Calculated properties

- monoclinic MgCd$_{2}$S$_{3}$ (magnesium cadmium sulfide) in Cm: PET-MAD-S 1.6 (machine-learned potential) volume 24.4 Å³/atom